First-principles data

When an O atom (of a hydroxyl; neighbours Ga at 1.86 Å (which has 5 O), Ga at 1.95 Å (5 O); H at 0.970 Å; 0.97 Å from the defect) at interstitial H (charge +1; as a hydroxyl; nearest metals Ga at 2.3 Å, Ga at 2.3 Å, Ga at 2.8 Å, Ga at 2.8 Å and Ga at 3.2 Å) in a-Ga2O3 is calculated with HSE06 ΔSCF on r²SCAN geometries (remark: a learned potential made the glass; without the cell's charged background, about 0.2 eV higher per unit of positive charge), the EB(O 1s) − ⟨EB(O 1s, defect-free film)⟩ is 1.89 eV. We ran B2GP-PLYP-D3(BJ)//ωB97X-D3(BJ) on gaseous RuO2Br2⁻ (doublet, anion of: dibromodioxoruthenium) and found that its electronic energy of the S = 3/2 state relative to the S = 1/2 state is 0.20 eV. When CF2C(O)CHC(CF3)O(ads) → CF3C(O)CHC(CF)O(ads) + F(ads) on the Ru(0001) surface is calculated with harmonic transition-state theory on optB88-vdW//rev-vdW-DF2 (remark: the same calculation in rev-vdW-DF2 missed its lab check on barriers), the 200 °C forward rate constant, log10(k/s⁻¹) is 8.6, the 300 °C forward rate constant, log10(k/s⁻¹) is 9.3, the 400 °C forward rate constant, log10(k/s⁻¹) is 9.8 and the log10 of the reverse rate coefficient in s⁻¹ per surface site at 300 °C, for unit coverages of the reacting species is 4.7. When the aqueous cleavage of the Si-N bond of SiCl(OH)2-NHSiH3 (a cluster model of nitride with leftover Cl) by H3PO4 (3 further explicit waters, etchant at 1 mol/L, associative path) is calculated with r²SCAN-D4/SMD//B3LYP-D4 (remark: this method missed its lab check), the G(product complex) − G(separated reactants) at 25 °C is -38.4 kJ/mol.